We ran DFT (PBEsol) on hexagonal InGaO3 (-1.5% uniaxial strain along [11-20]) and found that its energy difference ΔE with respect to the unstrained lattice is 1.499 meV atom⁻¹ and its uniaxial tensile stress (negative in compression) is -2.791 GPa. When monoclinic LuBrI2 [P2_1/m] (-1.5% biaxial strain in the (010) plane) is calculated with r²SCAN+D3(BJ), the energy difference ΔE with respect to the unstrained lattice is 1.120 meV atom⁻¹ and the mean in-plane stress σ∥ (positive = tensile) is -0.344 GPa. We ran EAM (force field) on B11 TiAg (+3.6% shear strain between [100] and [001]) and found that its energy difference ΔE with respect to the unstrained lattice is 3.460 meV atom⁻¹ and its τ is 1.723 GPa. We ran SCAN+rVV10 on monoclinic ordered Cs0.5K0.5AgO2 [C2] (-2% biaxial strain in the (001) plane) and found that its energy difference ΔE with respect to the unstrained lattice is 3.286 meV atom⁻¹ and its mean in-plane stress σ∥ (positive = tensile) is -1.091 GPa. We ran SevenNet-l3i5 (machine-learned potential) on tetragonal Ti2FeIr2PdAl2 [P-4m2] (+1% biaxial strain in the (001) plane) and found that its energy difference ΔE with respect to the unstrained lattice is 0.787 meV atom⁻¹ and its mean in-plane stress σ∥ (positive = tensile) is 0.965 GPa. We ran MACE-MPA-0 (machine-learned potential) on WPtCd [P4/nmm] (+3% biaxial strain in the (001) plane, other dimensions held) and found that its energy difference ΔE with respect to the unstrained lattice is 30.12 meV atom⁻¹ and its mean in-plane stress σ∥ (positive = tensile) is 8.264 GPa. When full-Heusler Ba2AuSb (+4.5% biaxial strain in the (001) plane) is calculated with rSCAN, the energy difference ΔE with respect to the unstrained lattice is 32.81 meV atom⁻¹ and the mean in-plane stress σ∥ (positive = tensile) is 3.134 GPa. When InAuNiSn [P3m1] (+1.5% biaxial strain in the (11-20) plane) is calculated with PET-OMat-S (machine-learned potential), the energy difference ΔE with respect to the unstrained lattice is 3.226 meV atom⁻¹ and the mean in-plane stress σ∥ (positive = tensile) is 1.653 GPa. We ran PET-MAD-S 1.6 (machine-learned potential) on tetragonal ordered Cs0.5Rb0.5K2TeH [I4/mmm] (-1.5% uniaxial strain along [110]) and found that its energy difference ΔE with respect to the unstrained lattice is 0.630 meV atom⁻¹ and its uniaxial tensile stress (negative in compression) is -0.413 GPa. When rhombohedral ordered Cd0.4Zn0.6S0.2Se0.8 [R3m] (-1.5% biaxial strain in the (11-20) plane) is calculated with r2SCAN meta-GGA, the energy difference ΔE with respect to the unstrained lattice is 3.611 meV atom⁻¹ and the mean in-plane stress σ∥ (positive = tensile) is -1.582 GPa. When B1 PbSe (-3.6% uniaxial strain along [111]) is calculated with GFN1-xTB (tight binding), the energy difference ΔE with respect to the unstrained lattice is 5.394 meV atom⁻¹ and the uniaxial tensile stress (negative in compression) is -1.784 GPa. When Au2ZnSiS4 [Pmn21] (-1.2% biaxial strain in the (001) plane) is calculated with DFT (PBEsol), the energy difference ΔE with respect to the unstrained lattice is 1.074 meV atom⁻¹ and the mean in-plane stress σ∥ (positive = tensile) is -0.654 GPa. We ran DFT (PBEsol) on trigonal Ca3S2Se [P-3m1] (-1.2% biaxial strain in the (10-10) plane) and found that its energy difference ΔE with respect to the unstrained lattice is 2.684 meV atom⁻¹ and its mean in-plane stress σ∥ (positive = tensile) is -1.461 GPa. When tetragonal CuIn2AsSe2 [I-4m2] (-1.5% biaxial strain in the (001) plane) is calculated with DFT (PBEsol), the energy difference ΔE with respect to the unstrained lattice is 2.526 meV atom⁻¹ and the mean in-plane stress σ∥ (positive = tensile) is -1.043 GPa. We ran MACE-MPA-0 (machine-learned potential) on orthorhombic Sc2FeRuIn2 [Amm2] (+1.2% uniaxial strain along [100]) and found that its energy difference ΔE with respect to the unstrained lattice is 1.095 meV atom⁻¹ and its uniaxial tensile stress (negative in compression) is 1.640 GPa. When MgHg3S4 [P3m1] (+4.5% shear strain between [1-100] and [0001]) is calculated with r²SCAN+D3(BJ), the energy difference ΔE with respect to the unstrained lattice is 1.993 meV atom⁻¹ and the τ is 0.573 GPa. When wurtz-stannite Cu2CdSiSe4 (+6.75% shear strain between [100] and [001]) is calculated with DFT (PBEsol), the energy difference ΔE with respect to the unstrained lattice is 6.849 meV atom⁻¹ and the τ is 1.472 GPa. When tetragonal perovskite SrRuO3 [I4/mcm] (+2% uniaxial strain along [001], other dimensions held) is calculated with MACE-MPA-0 (machine-learned potential), the energy difference ΔE with respect to the unstrained lattice is 3.664 meV atom⁻¹ and the uniaxial tensile stress (negative in compression) is 4.484 GPa. We ran rSCAN on Cu [Fm-3m] (+5.4% shear strain between [001] and [110]) (remark: doubtful) and found that its energy difference ΔE with respect to the unstrained lattice is 9.331 meV atom⁻¹. When monoclinic YP5 [P2_1/m] (+1.6% uniaxial strain along [010]) is calculated with MACE-MPA-0 (machine-learned potential), the energy difference ΔE with respect to the unstrained lattice is 1.695 meV atom⁻¹ and the uniaxial tensile stress (negative in compression) is 1.629 GPa. We ran DFT (PBEsol) on YSi2 [P6/mmm] (+1.6% uniaxial strain along [0001]) (remark: doubtful) and found that its energy difference ΔE with respect to the unstrained lattice is 1.846 meV atom⁻¹. We ran r2SCAN meta-GGA on orthorhombic Hf2N2S [Immm] (-3.6% uniaxial strain along [010]) and found that its energy difference ΔE with respect to the unstrained lattice is 17.05 meV atom⁻¹ and its uniaxial tensile stress (negative in compression) is -8.964 GPa. When hexagonal La2O3 (+3.6% shear strain between [1-100] and [0001]) is calculated with SCAN, the energy difference ΔE with respect to the unstrained lattice is 4.178 meV atom⁻¹ and the τ is 2.329 GPa. When tetragonal WPd3 [I4/mmm] (+2% uniaxial strain along [110], other dimensions held) is calculated with EAM (force field), the energy difference ΔE with respect to the unstrained lattice is 4.420 meV atom⁻¹ and the uniaxial tensile stress (negative in compression) is 4.223 GPa.